Computed values

When a Pca2_1 Hf₀.₅Zr₀.₅O₂ (011) slab in vacuum (8 cation layers) (spontaneous polarization along c, Hf and Zr on alternating atomic planes, substitutional NH on O sites at 1 per 37 Å² of each surface) is calculated with r²SCAN+rVV10 (remark: not checked against measurements; includes the effect of the field from its faces' net charge; it may have no barrier to the lower form; only metastable), the slab excess energy over the bulk crystal and isolated NH₃ and H₂O at 0 K, divided by the combined area of both faces is 2.496 J m-2, the relative energy ΔE with the bulk m-phase (P21/c) and isolated NH₃ and H₂O at 0 K as reference states is 768.7 meV per cation and the relative energy (vs. this slab's lowest-energy structure found) is 89 meV per cation. We ran r2SCAN on diffusion of the pair of substitutional Ru and a vacancy on Rh sites along the Σ5 (310)[001] symmetric tilt grain boundary in CsCl-type RhAl (remark: not checked against measurements) and found that its segregation energy relative to the same defect in bulk RhAl (negative = favourable) is -0.17 eV. We ran r2SCAN on an O atom (bonded to 3 Ga; 1.81 Å from the defect) at interstitial H (charge -1; as a hydroxyl; nearest metals Ga at 2.4 Å, Ga at 2.5 Å, Ga at 2.5 Å, Ga at 2.7 Å and Ga at 2.8 Å) in amorphous In-Ga oxide (In:Ga = 1:5) (remark: not checked against measurements; a learned potential made the glass; metals trap two of the electrons, and in HSE06 such forms are almost never as stable as charge +1; without the cell's charged background, about 0.2 eV higher per unit of positive charge; with the core hole its sign may differ) and found that its ΔE_B(O 1s, initial state) with respect to the pristine-film O average is -0.18 eV and its ΔE_B(O 1s, initial state) with respect to the same site in the defect-free cell is 0.08 eV. When a Ga atom (bonded to 4 O; 3.42 Å from the defect) at an O vacancy holding two H (charge 0; as two H on metals; the missing O was bonded to 2 In and 1 Ga; nearest metals Ga at 1.9 Å, Ga at 2.7 Å, In at 2.9 Å, Ga at 3.2 Å and In at 3.3 Å) in amorphous In-Ga oxide (In:Ga = 1:2) is calculated with LAK on r²SCAN geometries (remark: such values missed their lab check; a learned potential made the glass), the gallium-71 quadrupolar coupling C_Q is -12.2 MHz. When gaseous MgF (name: magnesium monofluoride) is calculated with binary-encounter-Bethe (BEB) theory on G0W0 levels//ωB97X-D3(BJ) (remark: not checked against measurements), the Maxwell-averaged electron ionisation rate coefficient ⟨σv⟩ at T_e = 2 eV is 4.2e-16 m³/s, the Maxwell-averaged electron ionisation rate coefficient ⟨σv⟩ at T_e = 3 eV is 2.2e-15 m³/s, the Maxwell-averaged electron ionisation rate coefficient ⟨σv⟩ at T_e = 5 eV is 1e-14 m³/s and the Maxwell-averaged electron ionisation rate coefficient ⟨σv⟩ at T_e = 10 eV is 3.9e-14 m³/s. We ran r2SCAN on argon at the coincidence-lattice interface of molybdenum (110) with the aluminum-terminated (0001) face of α-phase Al₂O₃ (one solute atom per 0.77 nm², with Al₂O₃ strained 2.4% and -3.9% to fit a 11:4 surface-cell match at 7.1° rotation) (remark: not checked against measurements; an idealized interface, with no sites tried inside the Al2O3; the cell's two interfaces act on each other across the thin layer; a lower, rearranged form isn't counted) and found that its E_seg,min (from a bulk Mo substitutional site, negative if bound) is -4.23 eV. We ran ωB97M-V/C-PCM//B3LYP-D4 on the Si-N bond-breaking reaction in wet etching of silicon nitride (modeled as a Si(NH₂)₃-N(SiH₃)₂ cluster) by aqueous OH⁻ with N(CH₃)₄⁺ (associative reaction path, 1 M etchant as a preformed complex, 3 added explicit waters) (remark: this method missed its lab check; no saddle was found, so a constrained structure stands in for it) and found that its Gibbs energy of the Si–N cleavage transition state (TS2) at 25 °C measured from the reactants at infinite separation is 54.6 kJ/mol. When CHCHCCCHCHC(ads) on Ir(100) is calculated with rev-vdW-DF2 (remark: this method missed its lab check), the ΔE_form (ref. CH₄(g) and H₂(g)) is 5.76 eV. We ran r²SCAN+rVV10 on the band of the C-C stretch of CH3 bonded to C (mixed with the N-C stretch of CH2 bonded to C and N; the lower in wavenumber of 2 such; one mode per cell) at the reacting site after the step (O)2Hf(NEtMe)2* + H2O → (O)2Hf(NEtMe)(OH)* + HNEtMe (earlier: Hf(NEtMe)4 binds at O-H and loses NEtMe as HNEtMe, then the grafted group loses NEtMe as HNEtMe to another O-H) on amorphous SiO₂ with a surface OH density of 4.1 nm⁻² (cell area 1.5 nm²) (remark: such values missed their lab check in r2SCAN+rVV10; one small patch, and a learned potential made the glass; the product may have lower forms) and found that its band position (harmonic approximation) is 898 1/cm and its harmonic band position after H → D exchange is 744 1/cm. We ran r²SCAN on HSE06 geometries on a H interstitial defect complexed with Al incorporated on the Si sublattice in zircon-type HfSiO₄ (charge +1, spin 1/2, about C1 symmetry, nucleus: O with 1 Si at 1.63 Å and 2 Hf at 2.11 to 2.31 Å, 2.83 Å from the atom with the most spin) (remark: the sign means little, as η is near 1) and found that its ¹⁷O NQCC is 2.62 MHz. We ran r2SCAN on an In atom (bonded to 6 O; 2.49 Å from the defect) at interstitial H (charge -1; as a hydroxyl; nearest metals In at 2.5 Å, In at 2.5 Å, In at 2.6 Å, In at 2.8 Å and Ga at 3.0 Å) in amorphous indium-gallium oxide (1:1 In:Ga) (remark: such values missed their lab check, which had only other elements; a learned potential made the glass; metals trap two of the electrons, and in HSE06 such forms are almost never as stable as charge +1; includes a lasting rearrangement of the glass) and found that its nuclear quadrupole interaction constant C_Q(¹¹⁵In) is -228 MHz and its electric-field-gradient (EFG) asymmetry η is 0.77. We ran r²SCAN+rVV10 on a shorted capacitor of wurtzite Al0.67Sc0.33N (0001) between Ti-ended TiN(111) electrodes (8 cation planes thick, ordered alloy with zigzag chains of the rarer cation, rock-salt TiN strained to fit the film, abrupt single-domain model, polarized from bottom to top, with one N vacancy in the outermost layer at the top interface, one per 55 Å², neutral cell, planes counted from the interface that the polarization points away from) (remark: not checked against measurements; the electrode is strained by up to 5.6%) and found that its layer-resolved density of states at E_F for cation layer 1 is 0.051 per eV per cation, its layer-resolved density of states at E_F for cation layer 2 is 0.0069 per eV per cation, its layer-resolved density of states at E_F for cation layer 3 is 0.00071 per eV per cation, its layer-resolved density of states at E_F for cation layer 4 is 9.9e-05 per eV per cation, its layer-resolved density of states at E_F for cation layer 5 is 0.00020 per eV per cation and its layer-resolved density of states at E_F for cation layer 6 is 0.00072 per eV per cation. We ran r²SCAN+rVV10 on the reaction F(g) → F(surface) on bare Nb(110) following fluorine adsorption, 26.1 × 10¹⁴ cm⁻² F added (0.92 nm² surface cell) (remark: this method missed its lab check; a rebuilt layer, which a real surface needn't reach) and found that its average ΔE of reaction over the coverage range from zero to the present coverage is -5.34 eV. When a Pca2_1 HfO₂ (100) slab in vacuum (6 cation layers) (polar axis ∥ c, 2 O removed and 2 NH put in instead at each surface of a 25 Å² cell) is calculated with PBEsol on r²SCAN+rVV10 geometries (remark: not checked against measurements; the bare film is only metastable), the substitution energy relative to the clean slab, per O replaced by NH, with NH₃ as reactant and H₂O as by-product (negative if exothermic) is 0.953 eV. We ran HSE06 on an Ag interstitial defect in α-Al₂O₃ in No. 167 (charge 0, spin 1/2, about C3 symmetry, nucleus: O with 4 Al at 1.78 to 2.10 Å, 1.78 Å from the atom with the most spin, mean of 3 alike) (remark: this charge is never the stable one) and found that its site-projected net spin of p character (PAW sphere) is 0.012 electrons. We ran PBEsol ΔSCF on r²SCAN+rVV10 geometries on a C atom (bonded to 2 H, O and C; one of 4 alike) of intact adsorbed Si(OEt)4 on clean (110) surface of GaAs (at a coverage of 0.74/nm²) (remark: not checked against measurements; less sure, as electrons probably drifted into a level that the hole pulls down) and found that its C 1s XPS binding-energy shift from gaseous TEOS C bonded to 2 H, O and C is -0.43 eV. When interstitially incorporated Ir in amorphous Nb₂O₅ (charge state +1, E_F at midgap, averaged over the lowest-energy site of each cell) is calculated with r2SCAN (remark: not checked against measurements; a learned potential made the glass; the glass settled further in some cells), the formation energy in the Ir-rich limit (bulk Ir reference) is 1.37 eV and the formation energy with μ_Ir set to the energy of an isolated Ir atom is -5.73 eV. When the reaction Si-O + H2 → Si-H + H-O of one molecule with one Si-O bond in Hf₂Si₂O₅N₂ (amorphous) (at one 1.63 Å bond picked for a low product, with the attacked Si bonded to 1 O and 3 N, and the leaving O to 1 Si and 2 Hf at angles of 123° and 126° to the bond) is calculated with PBE0-D3(BJ) on r²SCAN+rVV10 geometries (remark: a learned potential made the glass; the highest of 2 saddles; a higher saddle may lie on the way), the calculated transition-state band gap at Γ is 4.97 eV. When an ordered monolayer of the phosphonic acid C11H23O3P (R-PO(OH)2 → RPO3H* + ½ H2, R = undec-10-enyl) on pristine Ta(110) is calculated with r²SCAN+rVV10 on rev-vdW-DF2 geometries (remark: not checked against measurements; a small difference, which magnifies errors), the energy change per molecule added on taking the packing density from 3.72 to 4.35 per nm² (negative if energy is released) is -3.3 eV and the energy change per molecule added on taking the packing density from 4.35 to 5.21 per nm² (negative if energy is released) is -2.9 eV. We ran binary-encounter-Bethe (BEB) theory on G0W0 levels//ωB97X-D3(BJ) on gaseous SnOI (name: iodooxotin) (remark: not checked against measurements) and found that its total electron impact ionisation cross-section at 70 eV is 11.0 Å², its total electron impact ionisation cross-section at 100 eV is 10.3 Å², its total electron impact ionisation cross-section at 200 eV is 7.66 Å², its total electron impact ionisation cross-section at 500 eV is 4.31 Å² and its total electron impact ionisation cross-section at 1000 eV is 2.56 Å². When a Mg monovacancy in MgO (N↑ − N↓ equivalent to 2 μB at q = 0 and 1 μB at q = -1) is calculated with r2SCAN (remark: less sure for a partly filled level; such values missed their lab check), the accepting-mode phonon energy ħΩ for charge state 0, along the 0/-1 configuration coordinate is 52 meV, the E(q = -1, R_eq of q = 0) − E(q = -1, R_eq of q = -1) is 0.52 eV, the electron–phonon coupling strength (Huang–Rhys factor) in charge state -1, from the geometry of charge state 0 is 6.3, the accepting-mode phonon energy ħΩ for charge state -1, along the 0/-1 configuration coordinate is 60 meV and the photoluminescence linewidth at 0 K for recombination of a conduction-band electron with the defect in charge state 0 is 0.50 eV. We ran HSE06 on Pt incorporated on the Al sublattice in ordered Sc₀.₁₂₅Al₀.₈₇₅N in No. 8 (ordered-alloy cell, site 2a, N coordination number 4, mean interatomic distance to these N atoms 1.91 Å) and found that its nearest-neighbour Pt–N distance, charge state -1 is 2.13 angstrom, its Pt displacement from the ideal lattice site, charge state -1 is 0.31 angstrom, its nearest-neighbour Pt–N distance, charge state -2 is 2.08 angstrom, its Pt displacement from the ideal lattice site, charge state -2 is 0.51 angstrom, its nearest-neighbour Pt–N distance, charge state -3 is 2.09 angstrom and its Pt displacement from the ideal lattice site, charge state -3 is 0.58 angstrom. We ran r²SCAN-D4/SMD//B3LYP-D4 with 12 explicit outer waters on the half-reaction [WOF₄(H₂O)]⁻(aq) + e⁻ ⇌ [WF₄(OH)₂]²⁻(aq) (remark: the method's mean absolute error on like measurements is 0.30 V) and found that its E°_red (vs. SHE) is -1.25 V. We ran optB88-vdW//rev-vdW-DF2 on Ir(CH₂CHCH₂) adsorbed on Si-terminated IrSi(011) (b < a < c) precovered with 15.3 Si nm⁻² (surface cell area 1.57 nm²) (remark: the same calculation in rev-vdW-DF2 missed its lab check on clean surfaces; the surface itself rearranges; an adsorbed state may be short-lived; the layer is metastable) and found that its formation energy relative to Ir(s), CH₄(g) and H₂(g) is 0.42 eV and its ΔΔE_ads vs. clean surface (positive = weaker binding) is -1.93 eV. When KNbO₃ (perovskite) ((110) film, 0% epitaxial strain, R3m phase, pseudocubic a ≤ b, monodomain, at constant strain and T = 0 K) is calculated with LDA (remark: the same calculation in r2SCAN+rVV10 missed its lab check; the cell is polar, so this may be a frozen ferroelectric's response; one mode may be slightly unstable), the large-signal out-of-plane permittivity over ±1 MV/cm is 70.9, the field-induced polarization perpendicular to the film at 1 MV/cm, for the stiffer field polarity is 4.53 μC cm⁻² and the out-of-plane W_st at 1 MV/cm (stiffer field polarity) is 2.15 J/cm³. We ran PBEsol on r²SCAN geometries on Ga incorporated on the Ni sublattice in NiSi₂ in No. 225 (remark: not checked against measurements) and found that its Ga impurity formation energy, referenced to bulk Ga and bulk Ni is 3.44 eV. We ran r2SCAN on F_O in amorphous In-Ga-Zn-O (In:Ga:Zn = 1:4:1) (O site, d(O–Ga) = 1.82, 1.83 Å and d(O–Zn) = 2.02 Å in the pristine structure, E_F = E_CBM, chemical potentials from ½F₂ and ½O₂) (remark: a learned potential made the glass; not checked against measurements; one site in one model; it settled at another place or with other bonds; includes a lasting rearrangement of the glass) and found that its formation energy of the defect in the +1 charge state is -0.74 eV. When the aqueous equilibrium [Sn(C6H5O7)(H2O)]⁻ ⇌ [Sn(C6H4O7)(H2O)]²⁻ + H⁺ (ligand, in any protonation state: citrate) is calculated with LC-ωPBE-D3(BJ)/SMD//B3LYP-D4 with no outer waters and a literature proton hydration energy (remark: the same calculation in ωB97M-V/SMD missed its lab check; the method's mean absolute error on like measurements is 4.1 log units), the acid dissociation constant (pKa) at 25 °C is 9.6. When an In atom (bonded to 6 O; to 5 O without the defect; 2.70 Å from the defect) at interstitial H (charge -1; as a hydroxyl; nearest metals Zn at 2.4 Å, Zn at 2.5 Å, In at 2.7 Å, In at 3.0 Å and Zn at 3.1 Å) in amorphous In-Ga-Zn-O (In:Ga:Zn = 5:1:3) is calculated with HSE06 on r²SCAN geometries (remark: such values missed their lab check, which had only other elements; a learned potential made the glass; it may ionize in a larger cell; metals trap two of the electrons, and in HSE06 such forms are almost never as stable as charge +1), the nuclear quadrupole interaction constant C_Q(¹¹⁵In) is -116 MHz. We ran r2SCAN on FeAl in No. 221 (stretched along [110], otherwise unconstrained) (remark: a lower, probably false magnetic state was set aside; run without spin, though a magnetic state lies lower at the highest stress; past the first instability in r2SCAN) and found that its minimum phonon frequency over q-points commensurate with a small supercell at a tensile strain of 7.5% (excluding acoustic modes at Γ, imaginary given as negative) is -0.81 THz, its minimum phonon frequency over q-points commensurate with a small supercell at a tensile strain of 10% (excluding acoustic modes at Γ, imaginary given as negative) is -2.01 THz, its minimum phonon frequency over q-points commensurate with a small supercell at a tensile strain of 15% (excluding acoustic modes at Γ, imaginary given as negative) is -2.80 THz and its minimum phonon frequency over q-points commensurate with a small supercell at a tensile strain of 22.5% (excluding acoustic modes at Γ, imaginary given as negative) is -3.54 THz. We ran PBEsol on HSE06 geometries on an O monovacancy complexed with F incorporated on the O sublattice in zircon (ZrSiO₄) (charge 0, spin 1/2, about Cs symmetry, nucleus: Zr with 7 O at 2.08 to 2.29 Å and 1 F at 2.09 Å, 4.37 Å from the atom with the most spin) (remark: this charge is never the stable one) and found that its ∫(ρ↑ − ρ↓) dV over the atom's Voronoi cell is 0.007 electrons. When the reaction La(CH3COO)2* + Cl* + CH3COOH(g) → La(CH3COO)3* + HCl(g) at a top La atom (originally bonded to 8 Cl) on LaCl3(10-10) (1.96 nm² cell) is calculated with RPBE//r²SCAN+rVV10 (remark: not checked against measurements), the reaction energy of the ligand uptake step is 0.51 eV.